Calculations on BaSbTe<sub>3</sub> (P2<sub>1</sub>2<sub>1</sub>2<sub>1</sub>, orthorhombic) with DFT-r2SCAN yield a density of 5.78 g/cm³, an energy above competing phases of -16 meV/atom and a cohesive energy of 3.21 eV/atom.